## (110)-oriented LaScGa2 surface (space group #225), 5.0 Å film
r2SCAN results
density of states N(E) averaged over approximately EF ± 0.2 eV: 1.181 states/eV per atom

## HfAgZn (space group #107)
HSE06 results
density of states N(E) averaged over approximately EF ± 0.2 eV: 0.552 states/eV per atom
mean Fermi speed: 6.037 10⁵ m/s

## Ti2VMo5N4 (space group Pmm2), neutral Ti vacancy (site 1 of 2), 24-atom cell
HSEsol results
density of states N(E) averaged over approximately EF ± 0.4 eV: 0.405 states/eV per atom

## Cu2CoCrO4 (space group C2/m), Cl substituting for O (next to 3 Co and 1 Cu), 1 in 16
HSE06 results
calculated max. energy gap near EF: 0.999 eV
calculated highest occupied to lowest unoccupied eigenvalue gap: 0.000 eV
highest spin magnetic moment among all atomic sites: 2.840 Bohr magnetons